Calculated properties

Task: estimate the DFT (r2SCAN) result for TiMnSi in P-62m, no. 189.
Answer: states at the Fermi level 0.44 per eV per atom

Q: What does DFT (r2SCAN) give for Y8Cu in P-62m, no. 189?
A: The states at the Fermi level is 0.51 per eV per atom.

Task: estimate the DFT (r2SCAN) result for Ba6Au3Sb in P21/m, no. 11.
Answer: states at the Fermi level 0.59 per eV per atom

Q: What does DFT (r2SCAN) give for TbCo6Ge6 in P6/mmm, no. 191?
A: The states at the Fermi level is 0.23 per eV per atom.